Computed values

harmonic transition-state theory on r2SCAN+rVV10//rev-vdW-DF2 gives the reaction Ru(EtCp)(dmpd)* → Ru(dmpd)* + (EtCp)* on Ru(0001) precovered with 1.3 (EtCp) per nm² (1.59 nm² cell, dmpd: 2,4-dimethylpentadienyl) (remark: the same calculation in rev-vdW-DF2 missed its lab check on clean surfaces' barriers; DFT didn't follow the whole path; the saddle is mainly another motion than the bond's breaking; may be too fast, as any rise to the separated fragments isn't counted) a log10 of the forward rate constant in s⁻¹ at 200 °C of 0.7, a log10 of the forward rate constant in s⁻¹ at 300 °C of 2.8 and a log10 of the forward rate constant in s⁻¹ at 400 °C of 4.3.
rev-vdW-DF2 predicts that SiHBr adsorbed on the Si-terminated (10-11) surface of hexagonal MoSi2 has a shortest Si-Si bond length at the adsorbate/surface interface of 2.41 angstrom, a nearest-neighbour Si_ads–Mo_surf distance of 2.50 angstrom, a d(Si–H) in the adsorbate of 1.50 angstrom and a d(Si–Br) in the adsorbate of 2.28 angstrom.
DFT-PBEsol gives a lone Cu adatom on the Ag-alloyed W(110) surface, with Ag in 25% of top-layer sites (remark: not checked against measurements; the added element's arrangement is assumed) an adatom migration barrier for hopping in the most favorable direction of 0.689 eV and an exchange diffusion barrier with a surface atom of 0.524 eV.
ωB97M-V//PBE0-D3(BJ) gives the gas-phase reaction SiEt4 → SiHEt3 + C2H4 (remark: not checked against measurements) a single-step enthalpy barrier at 298 K of 359.4 kJ/mol, a Gibbs free energy of activation at 298 K and 1 bar (one step) of 359 kJ/mol, a Gibbs free energy of activation at 500 K and 1 bar (one step) of 357 kJ/mol and a Gibbs free energy of activation at 700 K and 1 bar (one step) of 355 kJ/mol.